| formula | space group | case | method | remark | net spin on the atom (in its Voronoi cell) [electrons] |
|---|---|---|---|---|---|
| 4H-SiC | - | complex of substitutional chlorine on the carbon site and substitutional vanadium on the silicon site, 4H polytype, charge +2, spin 1, on the quasi-cubic site of C and the quasi-cubic site of Si, about C3v symmetry, nucleus: V with 4 C at 1.98 to 2.41 Å and 1 Cl at 2.35 Å, part of the defect and with the most spin | r2SCAN on HSE06 geometries | - | 1.715 |
| HfO2 | Pca21 | complex of substitutional fluorine on the oxygen site and substitutional nitrogen on the oxygen site, charge -1, spin 1/2, on the O site with 3 Hf at a mean 2.10 Å and the O site with 4 Hf at a mean 2.18 Å, about C1 symmetry, nucleus: Hf with 7 O at 2.04 to 2.24 Å, 3.37 Å from the atom with the most spin | DD-PBE0 on HSE06 geometries | this charge is never the stable one; the electron may be partly the host's own | 0.020 |